Calculated properties

We ran DFT (r2SCAN) on rhombohedral caesium germanium chloride (lattice: 5.3088) and found that its ω of the softest polar phonon (r²SCAN) is -167 cm⁻¹, negative if imaginary, its depth of the deepest polar potential well (r2SCAN) is 226.1 meV per formula unit, its polarization at the double-well minimum (r2SCAN) is 36.9 μC/cm² and its mode effective charge of the polar phonon from r²SCAN is 7.06 e.